DFT results

compound, system, functional, remark, result
Ir(111) slab with a p(2×2) array of O adatoms in threefold fcc positions (¼ monolayer), "Si atom (in C2H6ClSi; bonded to 2 C and Cl, and to O of the surface) of reacted SiMe2Cl2 (split into C2H6ClSi (on Ir and O) and Cl (on Ir)), surface concentration Γ = 0.98 nm⁻²", r²SCAN+rVV10, other products may be lower, internuclear distance of the silicon-carbon bond 1.85 Å; internuclear distance of the silicon-chlorine bond 2.19 Å; distance from adsorbate Si to the bonded surface O atom 1.60 Å; height above the topmost non-hydrogen atom of the adsorbate-free surface 2.0 Å
bixbyite In₂O₃, "Er on the In site, In site with C2 symmetry, charge state +2, free-carrier scattering neglected, defect concentration 1 × 10²⁰ cm⁻³", HSE06 (partly with r²SCAN force constants) + T-matrix and Boltzmann transport, the same calculation in r2SCAN missed its lab check on dopants that give free carriers; the defect's scattering is probably a little low, κ_L reduction at room temperature 16 %; increase in thermal resistivity at room temperature 15 m K/kW